Q: What does transition-state theory on RPBE give for isolated Ni(ads) at step B (triangular microfacet) of Co(0001) (remark: the same calculation in r2SCAN+rVV10 missed its lab check on barriers)?
A: The rate per path of hopping along the step's foot (25 °C) is 9.3e+06 s⁻¹, the rate per path of hopping along the step's foot (100 °C) is 1.1e+08 s⁻¹, the rate per path of hopping along the step's foot (250 °C) is 1.8e+09 s⁻¹ and the rate per path of hopping along the step's foot (400 °C) is 8.5e+09 s⁻¹.